{"compound": "As substituting for Si in plane 5 (site 1, 4 Si neighbors) at the a-Ti₀.₅₀Si₀.₅₀/Si interface, sample 11", "method": "HSE06 + spin-orbit coupling", "segregation energy with respect to a bulk site [eV]": -0.312, "change in electron barrier height (ΔΦ_B,n) [eV]": -0.656}
{"compound": "Sb substituting for Si in atomic plane 5 of the interface between amorphous Ti₀.₅₀(Si,Ge)0.50 and Si₀.₅Ge₀.₅ (site 1, coordinated by 1 Ge and 3 Si, sample 4)", "method": "r2SCAN (VASP, relaxed)", "segregation energy with respect to a bulk site [eV]": -0.338, "change in electron barrier height (ΔΦ_B,n) [eV]": -0.702, "volume increase due to the dopant [Å³]": 12.5}
{"compound": "In for Si in plane 4 (site 1, with 4 Si as neighbours) at a contact of amorphous Ti0.50Si0.50 on Si, sample 3", "method": "r2SCAN (VASP, relaxed)", "segregation energy with respect to a bulk site [eV]": -0.778, "change in electron barrier height (ΔΦ_B,n) [eV]": 0.579, "volume increase due to the dopant [Å³]": 6.05}
{"compound": "substitutional Ga on Ge site 1, coordinated by 1 Ti, 2 Ge and 2 Si, in atomic layer 1 of the Si₀.₅Ge₀.₅/amorphous Ti₀.₃₃(Si,Ge)0.67 interface (sample 4)", "method": "r2SCAN (VASP, relaxed)", "segregation energy with respect to a bulk site [eV]": -0.831, "change in electron barrier height (ΔΦ_B,n) [eV]": 0.091, "volume increase due to the dopant [Å³]": -0.105}
{"compound": "Ga substituting for Ge in plane 2 (site 2, 4 Ge neighbors) at the a-Ti₀.₅₀Ge₀.₅₀/Ge interface, sample 1", "method": "r2SCAN (VASP, relaxed)", "segregation energy with respect to a bulk site [eV]": -0.0708, "change in electron barrier height (ΔΦ_B,n) [eV]": 0.278, "volume increase due to the dopant [Å³]": -0.652}
{"compound": "C for Si in the film (site 2, with 3 Ni and 2 Si as neighbours) at a contact of amorphous Ni0.50Si0.50 on Si, sample 3", "method": "r2SCAN (VASP, relaxed, force limit: 0.015)", "segregation energy with respect to a bulk site [eV]": 0.228, "change in electron barrier height (ΔΦ_B,n) [eV]": -0.115, "volume increase due to the dopant [Å³]": -8.85}
{"compound": "Si/amorphous Ti₀.₅₀Si₀.₅₀ interface (sample 6) with Ga in place of Si at site 2 of layer 1 (neighboring atoms: 2 Ti and 3 Si)", "method": "PET-MAD (a learned potential, unrelaxed)", "segregation energy with respect to a bulk site [eV]": -0.356}
{"compound": "substitutional As on Si site 2 (2 Ti, 3 Ge and 1 Si neighbors) in the amorphous Ti₀.₃₃(Si,Ge)0.67 contact layer on Si₀.₅Ge₀.₅ (sample 3)", "method": "PET-MAD (a learned potential, unrelaxed)", "segregation energy with respect to a bulk site [eV]": -0.363}
{"compound": "Sb substituting for Si in plane 4 (site 1, 4 Si neighbors) at the a-Pt₀.₅₀Si₀.₅₀/Si interface, sample 1", "method": "PET-MAD (a learned potential, unrelaxed)", "segregation energy with respect to a bulk site [eV]": -0.0234}
{"compound": "As substituting for Ge in plane 4 (site 1, 4 Ge neighbors) at the a-Ti₀.₅₀Ge₀.₅₀/Ge interface, sample 2", "method": "r2SCAN (VASP, relaxed)", "segregation energy with respect to a bulk site [eV]": -0.412, "change in electron barrier height (ΔΦ_B,n) [eV]": -0.586, "volume increase due to the dopant [Å³]": 4.53}
{"compound": "In for Si in plane 3 (site 2, with 1 Ge and 3 Si as neighbours) at a contact of amorphous Ti0.33(Si,Ge)0.67 on Si0.5Ge0.5, sample 4", "method": "r2SCAN (VASP, relaxed)", "segregation energy with respect to a bulk site [eV]": -0.53, "change in electron barrier height (ΔΦ_B,n) [eV]": 0.484, "volume increase due to the dopant [Å³]": 7.58}
{"compound": "B substituting for Si in plane 5 (site 1, 4 Si neighbors) at the a-Ti₀.₅₀Si₀.₅₀/Si interface, sample 13", "method": "r2SCAN (VASP, relaxed)", "segregation energy with respect to a bulk site [eV]": -0.366, "change in electron barrier height (ΔΦ_B,n) [eV]": 0.988, "volume increase due to the dopant [Å³]": -12.1}
{"compound": "Sn substituting for Si on the film side of the interface between Si and amorphous Ti₀.₅₀Si₀.₅₀ (sample 3, site 2, coordinated by 4 Ti and 4 Si)", "method": "PET-MAD (a learned potential, unrelaxed)", "segregation energy with respect to a bulk site [eV]": 0.41}
{"compound": "Al substituting for Si on the film side of the interface between Si and amorphous Ti₀.₃₃Si₀.₆₇ (sample 1, site 3, coordinated by 5 Ti and 2 Si)", "method": "HSE06 + spin-orbit coupling", "segregation energy with respect to a bulk site [eV]": -1.36, "change in electron barrier height (ΔΦ_B,n) [eV]": -0.0303}
{"compound": "Sb substituting for Si in plane 3 (site 3, 4 Si neighbors) at the a-Ni₀.₅₀Si₀.₅₀/Si interface, sample 4", "method": "r2SCAN (VASP, relaxed)", "segregation energy with respect to a bulk site [eV]": -0.754, "change in electron barrier height (ΔΦ_B,n) [eV]": -0.694, "volume increase due to the dopant [Å³]": 8.53}
{"compound": "a-Ti₀.₅₀Si₀.₅₀/Si contact with Si-site Se in the film (wide sample #3, site #2, neighbors 4 × Ti, 2 × Si)", "method": "PET-MAD (a learned potential, unrelaxed)", "segregation energy with respect to a bulk site [eV]": -1.74}
{"compound": "S for Ge in plane 3 (site 6, with 1 Ge and 3 Si as neighbours) at a contact of amorphous Ti0.50(Si,Ge)0.50 on Si0.5Ge0.5, wide sample 7", "method": "r2SCAN (VASP, relaxed)", "segregation energy with respect to a bulk site [eV]": -1.17, "change in electron barrier height (ΔΦ_B,n) [eV]": -0.201, "volume increase due to the dopant [Å³]": -0.414}
{"compound": "P substituting for Si in atomic plane 3 of the interface between amorphous Ti₀.₅₀(Si,Ge)0.50 and Si₀.₅Ge₀.₅ (site 1, coordinated by 3 Ge and 1 Si, sample 7)", "method": "r2SCAN (VASP, relaxed)", "segregation energy with respect to a bulk site [eV]": -0.551, "change in electron barrier height (ΔΦ_B,n) [eV]": -0.866, "volume increase due to the dopant [Å³]": -0.101}
{"compound": "Sb substituting for Si in plane 4 (site 1, 4 Si neighbors) at the a-Ti₀.₅₀Si₀.₅₀/Si interface, sample 9", "method": "r2SCAN (VASP, relaxed)", "segregation energy with respect to a bulk site [eV]": -0.0441, "change in electron barrier height (ΔΦ_B,n) [eV]": -0.301, "volume increase due to the dopant [Å³]": 10.6}
{"compound": "B for Ge in the film (site 4, with 4 Ti and 3 Si as neighbours) at a contact of amorphous Ti0.33(Si,Ge)0.67 on Si0.5Ge0.5, sample 2", "method": "HSE06 + spin-orbit coupling", "segregation energy with respect to a bulk site [eV]": -0.652, "change in electron barrier height (ΔΦ_B,n) [eV]": 0.0315}
{"compound": "substitutional Se on Si site 2 (4 Ti, 2 Ge and 1 Si neighbors) in the amorphous Ti₀.₅₀(Si,Ge)0.50 contact layer on Si₀.₅Ge₀.₅ (sample 21)", "method": "r2SCAN (VASP, relaxed)", "segregation energy with respect to a bulk site [eV]": -3.16, "change in electron barrier height (ΔΦ_B,n) [eV]": 0.200, "volume increase due to the dopant [Å³]": 3.88}
{"compound": "In substituting for Si in plane 3 (site 2, 4 Si neighbors) at the a-Ni₀.₅₀Si₀.₅₀/Si interface, sample 3", "method": "r2SCAN (VASP, relaxed, spin orbit: False)", "segregation energy with respect to a bulk site [eV]": -0.108, "change in electron barrier height (ΔΦ_B,n) [eV]": 0.125, "volume increase due to the dopant [Å³]": 1.24}
{"compound": "B for Si in plane 3 (site 1, with 4 Si as neighbours) at a contact of amorphous Ni0.50Si0.50 on Si, sample 1", "method": "HSE06 (our DFT code, unrelaxed)", "segregation energy with respect to a bulk site [eV]": -0.5, "change in electron barrier height (ΔΦ_B,n) [eV]": 0.437}
{"compound": "Si/amorphous Zr₀.₅₀Si₀.₅₀ interface (sample 1) with Al in place of Si at site 1 of layer 1 (neighboring atoms: 1 Zr and 4 Si)", "method": "PET-MAD (a learned potential, unrelaxed)", "segregation energy with respect to a bulk site [eV]": -0.549}